Calculated properties

HfZrO4 (space group Pc), Au on Hf's site, polar orthorhombic phase, Hf and Zr in alternate (001) planes, charge 0, spin 1/2, about C1 symmetry; HSE06; total net spin on gold atoms 0.34 electrons; total net spin on hafnium atoms 0.00 electrons; total net spin on oxygen atoms 0.67 electrons; total net spin on zirconium atoms -0.01 electrons
carbon (space group #227), Re_C center, charge -1, atom: C with 3 C at 1.50 Å and 1 Re at 1.84 Å, 1.8 Å from the defect; r2SCAN ΔSCF (remark: such values missed their lab check; one k-point can split like atoms by about 0.3 eV); C 1s core-level shift relative to the perfect crystal -2.68 eV; initial-state contribution to the C 1s core-level shift relative to the perfect crystal -2.54 eV; ΔEB(C 1s) due to final-state effects (vs. the pristine host) -0.14 eV
bare TiN(100), ordered monolayer of the carboxylic acid C12H25NO2 (R-COOH → RCOO* + ½ H2, R = 11-aminoundecyl), 4.48 molecules per nm², 2 per cell; optB88-vdW on rev-vdW-DF2 geometries (remark: not checked against measurements; noisy by about 0.05 eV); work function of the bare surface 3.18 eV
reaction PtCl2(CO)2* + H* → PtCl(CO)2* + HCl* on Si-terminated PtSi(011) (axes b < a < c) precovered with 2.5 H per nm², lateral cell area: 1.58 nm²; rev-vdW-DF2 (remark: this method missed its lab check on clean surfaces' barriers; the barrier may be too high, as the path starts above the reactants' lowest state; the clean surface's value is doubtful); TS energy shift, covered minus clean surface, gas-referenced 0.02 eV
chlorine-passivated Si(111) surface with one Cl per outermost Si atom, surface Si atom (bonded to Si, and to 3 O of the adsorbate; 1.7 Å below the adsorbate-free surface's top heavy atom) beside reacted RuO4 (split into ClO2Ru (with Cl from the slab, on Si) and 2 × O (on Si)), coverage 0.87 × 10¹⁴ cm⁻²; PBEsol ΔSCF on r2SCAN+rVV10 geometries (remark: its lab check passed, but had no case like this; other products may be lower); Si 2p3/2 binding energy (referenced to the vacuum level of the adsorbate-free surface, calibrated to one measured line) 106.55 eV; ΔBE(Si 2p3/2) vs. the substrate peak 1.41 eV
outward diffusion of O at the Co/Si-terminated CoSi(100) surface, the most weakly bound atom of an adsorbed layer of 10.3 O atoms/nm² (8 per cell), with the others left on the surface, from its most stable site 2.15 to 4.3 Å deep to that up to 2.15 Å deep; RPBE on rescaled rev-vdW-DF2 geometries (remark: not checked against measurements; not the effective barrier, as the route passes a lower minimum that would trap the atom); ETS − EIS without zero-point energy 0.83 eV
a single Al adatom at an A step (with a square microfacet) of Ag(111); r2SCAN+rVV10 (remark: this method missed its lab check on barriers; the adatom is metastable, as it's lower once it enters or rearranges the surface); activation energy for adatom hopping on the upper terrace 0.059 eV; diffusion barrier for hopping along the lower step edge 0.410 eV; step-descent barrier by hopping, from the upper step edge 0.386 eV; Ehrlich–Schwoebel barrier for hopping (step-descent saddle energy minus terrace saddle energy) 0.334 eV; exchange barrier for interlayer transport down the step, measured from the upper-edge site 0.012 eV; ΔEES for the exchange mechanism, ETS(descent) − ETS(terrace) -0.041 eV
reaction Co(CH3CH(CH2)CH3)(tmeda)Cl* → Co(tmeda)Cl* + CH3CH(CH2)CH3* on Al/Co-terminated CoAl(110), tmeda: tetramethylethylenediamine; harmonic transition-state theory on optB88-vdW//rev-vdW-DF2 (remark: the same calculation in rev-vdW-DF2 missed its lab check on barriers; a bond is so stretched that an adsorbate may be little more than its pieces; no saddle was found on the path; further bonds break past the saddle); base-10 logarithm of the forward reaction rate constant in s⁻¹ at 200 °C 11.9; base-10 logarithm of the forward reaction rate constant in s⁻¹ at 300 °C 12.1; base-10 logarithm of the forward reaction rate constant in s⁻¹ at 400 °C 12.3
theta-aluminum oxide, Si_Al–Mg_Al complex, charge -1, spin 1/2, on the Al site with 4 O at a mean 1.77 Å and the Al site with 6 O at a mean 1.93 Å, about C1 symmetry, nucleus: Si with 4 O at 1.68 to 1.77 Å, part of the defect and with the most spin; r2SCAN on HSE06 geometries (remark: this charge is never the stable one); Voronoi spin population of the atom 0.376 electrons
ordered In0.25Al0.75P (space group #215), Mo_i center, alloy with an ordered atomic arrangement; HSE06 (remark: a lower state may be missing; this method missed its lab check on levels); emission FWHM at 300 K for hole capture in charge state 0 0.25 eV
unpassivated Cu(111) surface, reaction F* + SiF3* → SiF4 (ligand's removal by a reducing agent's fragment; following SiF4 → SiF3* + F*; the grafted Si is bonded to two Cu of the surface), lateral cell area of 0.88 nm²; r2SCAN+rVV10; Bader net atomic charge on the reacting Si atom, transition state 2.67 e; Bader net atomic charge on the reacting F atom, transition state -0.76 e
ZrSiO4 (space group I41/amd), N on O's site, charge +3, spin 1, about C1 symmetry, nucleus: O with 1 N at 1.29 Å, 1 Si at 1.77 Å and 1 Zr at 2.71 Å, 1.29 Å from the atom with the most spin; r2SCAN on HSE06 geometries (remark: this charge is never the stable one; a lower, rearranged state exists); ¹⁷O CQ -9.69 MHz; Voronoi spin population of the atom 0.303 electrons
the transition state of the gas-phase reaction Hf(MeCp)2(CH3)2 + HOSiH2OSiH2OH → Hf(OSiH2OSiH2OH)(MeCp)2(CH3) + CH4, singlet path, step 2 of 2; path: direct proton transfer from the second OH; second reactant: a molecular model of a pair of neighbouring silanols; surface modeled: silica; ωB97X-D3(BJ); hafnium–carbon distance for the bond that the reaction cleaves 4.82 Å; Hf-C MBO (bond broken on reaction) 0.00; H-O distance (shorter bond that the reaction breaks) 1.24 Å; H-O Mayer bond order (shorter bond that the reaction breaks) 0.39; H-O distance (longer bond that the reaction breaks) 5.99 Å; H-O Mayer bond order (longer bond that the reaction breaks) 0.00
excess In atom in non-crystalline Cu50Zr50, inserted into the largest voids, then relaxed, average over sites; r2SCAN (remark: not checked against measurements; a learned potential made the glass); heat of solution relative to bulk In 0.09 eV
3C-silicon carbide (space group #216), vanadium-on-silicon substitution, 3C polytype, charge 0, spin 1/2, about D2d symmetry, nucleus: Si with 4 C at 1.87 to 1.89 Å, 3.1 Å from the atom with the most spin, mean of 8 alike; DD-PBE0 on HSE06 geometries; Voronoi spin population of the atom 0.008 electrons
amorphous In-Ga mixed oxide with a molar In-to-Ga ratio of 1:2, O atom (bonded to 1 In and 2 Ga at 1.85 to 2.05 Å), defect-free, melt-quenched sample 4; r2SCAN with semicore states (remark: such values missed their lab check; a learned potential made the glass); nuclear quadrupole coupling constant C_Q of ¹⁷O 5.21 MHz
amorphous HfO2 surface at a coverage of 6.7 OH per nm², surface Hf atom (bonded to 7 O, and to Cl of the adsorbate; 3.3 Å below the adsorbate-free surface's top heavy atom) beside intact adsorbed SiMeCl3, coverage 0.84 × 10¹⁴ cm⁻²; r2SCAN ΔSCF on r2SCAN+rVV10 geometries (remark: its lab check passed, but had no case like this; one small patch, and a learned potential made the glass; at best metastable, as a reacted form is lower; a bond of the surface opens; less sure for a transition metal in a compound); ΔBE(Hf 4f7/2) vs. the substrate peak 0.44 eV; initial-state contribution to the Hf 4f7/2 core-level shift relative to the substrate peak 0.44 eV; Hf 4f7/2 core-level shift from the substrate line (final-state part only) 0.00 eV
the second transition state in the aqueous cleavage of the Si-O bond of Si(OH)3-OGa(OH)2(H2O) (a cluster model of a silicate of Ga) by HF with H3O⁺, 3 further explicit waters, etchant at 1 mol/L, its parts already together, associative path; at this point: 2 H transfers; B3LYP-D4/C-PCM; magnitude of the imaginary wavenumber 432 1/cm
(101) surface of α-cristobalite SiO2 with 4.9 Q³ silanols/nm², band of the bend of OH bonded to Si (the higher in wavenumber of 2 such; one mode per cell) at the reacting site after the step Hf-O-H* + InMe3 → Hf-O-InMe2* + CH4 (earlier: HfCl4 binds at O-H and loses Cl as HCl, then H2O replaces the grafted group's Cl with OH, releasing HCl (three times)), A_cell = 1.6 nm²; PBEsol (remark: not checked against measurements; noisy force constants; the product may have lower forms; rough, from few k-points); integrated IR absorption intensity per cell, summed over both in-plane polarisations 3.6 km/mol
Ca+Sn co-substituted AlN in the zinc blende structure (cation site fractions: Ca 25%, Sn 25%), σ = 0, single SQS configuration, Al24Ca12Sn12N48; r2SCAN+rVV10 (remark: not checked against measurements); energy relative to the wurtzite phase 75.6 meV per formula unit
NbC (space group Fm-3m), interstitial Cl, Cl takes a site of C and pushes that atom out, under 1 bar of Cl2, if no compound forms; r2SCAN (remark: not checked against measurements; the defect's cell may have distorted, which slightly raises its energy; the small cell strains the interstitial, raising its energy); log10 of the equilibrium concentration of dissolved Cl in atoms per host atom at 100 °C -93.6; log10 of the equilibrium concentration of dissolved Cl in atoms per host atom at 400 °C -53.4; log10 of the equilibrium concentration of dissolved Cl in atoms per host atom at 800 °C -34.6
hydroxylated h-La2O3(0001) with 10.0 OH nm⁻², O atom (bonded to Mo) of intact adsorbed MoO2Cl2, coverage 0.83 × 10¹⁴ cm⁻²; r2SCAN ΔSCF on r2SCAN+rVV10 geometries (remark: its lab check passed, but had no case like this; one of several forms of this termination; the surface is metastable, as it has a lower form; partly dissociated, with a bond stretched by over 18%; the substrate's O line converged slowly; a bond of the surface opens; a little less sure, as it converged slowly); ΔBE(O 1s) vs. the substrate peak 2.19 eV; O 1s core-level shift from the substrate line (final-state part only) 0.05 eV
dissociation of adsorbed BHCl into adsorbed BCl and H on Rh(100); harmonic transition-state theory on rev-vdW-DF2 (remark: this method missed its lab check on barriers; the saddle is mainly another motion than the bond's breaking); base-10 logarithm of the forward reaction rate constant in s⁻¹ at 200 °C 11.7; base-10 logarithm of the forward reaction rate constant in s⁻¹ at 300 °C 12.0; base-10 logarithm of the forward reaction rate constant in s⁻¹ at 400 °C 12.2; lg(k_rev/s⁻¹) at 300 °C, site-normalised, unit coverages 2.8
adsorbate-free Ge(100) with tilted dimers in a p(2×2) arrangement, band of the N-C stretch of CH2 bonded to C and N (2 modes per cell) at the reacting site after the step Hf(NEtMe)4 → Hf(NEtMe)3* + NEtMe*, A_cell = 1.3 nm²; rev-vdW-DF2 (remark: the product may have lower forms); mean harmonic wavenumber weighted by IR intensity 819 1/cm
reaction Ni(Me-amd)2* → Ni(CH3NC(CH3)NCH2)(Me-amd)* + H* on Al/Ni-terminated NiAl(110) precovered with 5.5 C2H5 per nm², 1.64 nm² cell, Me-amd: N,N'-dimethylacetamidinate; harmonic transition-state theory on r2SCAN+rVV10//rev-vdW-DF2 (remark: the same calculation in rev-vdW-DF2 missed its lab check on clean surfaces' barriers; the barrier may be far too high, as the path may not begin at the reactant's lowest pose; counts from the reactant's rearranged layer; the top may be too high, as its layer is in a higher form than the reactant's; the search may have missed a lower arrangement of the layer; getting through the layer probably has a higher barrier; may be too fast, as any rise to the separated fragments isn't counted); log10(reaction probability per collision from the gas) at 300 °C, site blocking by the layer ignored -15.8
Mn_6 on Ru(0001) with 1 ML of H in fcc hollows, unreacted with the surface; r2SCAN+rVV10 (remark: this method missed its lab check; a larger cell may hold a lower, longer shape; rests on an intact structure that is metastable against reacting with the surface); heaped or upright form energy, taken relative to the flat-lying form 0.61 eV
nickel disilicide (space group #225), potassium diffusion by exchange with a vacancy, substitutional on the Si site, paired with a Si vacancy, chemical potentials limited by the elemental phases or spontaneous vacancy formation, competing compounds neglected; optB86b-vdW on r2SCAN geometries (remark: the same calculation in r2SCAN missed its lab check; diffusion in real samples may be far faster); Ea for diffusion, equilibrium cv, Ni-rich 0.44 eV; Ea for diffusion, equilibrium cv, Si-rich 0.93 eV
hydroxylated (111) surface of MgO with a bridging OH coverage of 13.1 nm⁻², Cl atom (bonded to Zr; accepting an H bond from O; one of 4 alike) of intact adsorbed ZrCl4, coverage 1.09 × 10¹⁴ cm⁻²; r2SCAN+rVV10; chlorine–zirconium bond length 2.53 Å; length of the hydrogen bond accepted from oxygen, measured between H and the acceptor 2.06 Å; perpendicular height above the outermost heavy atom of the adsorbate-free substrate 2.9 Å
Zr on an interfacial Si site (coincidence interface, Si-terminated CoSi2(111) / Ta-terminated WC-type TaN(0001)), interfacial solute density of one atom per 0.86 nm², 7:12 surface cells in coincidence at 10.9°, TaN side strained by -2.2% and -2.2%; RPBE (remark: the same calculation in r2SCAN missed its lab check; an idealized interface, with no sites tried inside the TaN; the conductor would break within itself first); Δ(2γ_int) per solute atom in the Rice-Wang model, solute on the CoSi2 fracture surface (negative = embrittling) 0.76 eV
reaction Zr(CH3CH(CH2)CH3)Cl3* → Zr(CH3C(CH2)CH3)Cl3* + H* on Al-terminated D023-ZrAl3(110); r2SCAN+rVV10//rev-vdW-DF2 (remark: the same calculation in rev-vdW-DF2 missed its lab check; the barrier may be too low, as DFT didn't follow the whole path); reaction barrier measured from the adsorbed reactant 0.47 eV
gaseous [CuI]2, name: copper monoiodide dimer; binary-encounter-Bethe (BEB) theory on Hartree-Fock orbitals with an ωB97M-V threshold (remark: not checked against measurements); electron-impact ionisation rate coefficient for Maxwellian electrons at kT = 2 eV 7.1e-16 m³/s
Ru at the coherent interface of Rh(111) with Ru(0001), one solute atom per 0.75 nm², matched at 1:1 surface cells, rotated by 0°, Ru strained by -0.6% and -0.6%; PBEsol (remark: the same calculation in r2SCAN missed its lab check; an idealized interface, with no sites tried inside the Ru; the conductor would break within itself first); free-surface minus interface segregation energy per solute atom (Rice-Wang, negative = embrittling), with the solute on the Rh fracture surface -0.11 eV